Calculated properties

Calculations on a cluster of 3 Fe atoms on a single layer of 1T-PtSe$_2$ (most stable of the structures adsorbed flat) with r2SCAN+rVV10 yield a minimum intra-cluster Fe-Fe bond length of 2.32 Å, a d$_{min}$ to surface Se of 2.40 Å, a Q$_{Bader}$ of the cluster of 1.43 e, a cluster net spin magnetic moment from Hirshfeld analysis of 9.0 μB and a cluster–support adhesion energy, E$_{adh}$ (gas-phase cluster fixed in the adsorbed geometry as reference, positive for binding) of 3.75 eV.